Simulation summary

formula & space group & method & formation energy per atom [eV atom⁻¹] \\
\hline
PbSiAs$_{2}$ & R3m, No. 160 & PET-OMat-S+D3(BJ) (machine-learned potential) & 0.15 \\
Cd$_{4}$SeS$_{3}$ & P$\bar{4}$3m, No. 215 & MACE-MPA-0 (machine-learned potential) & -0.64 \\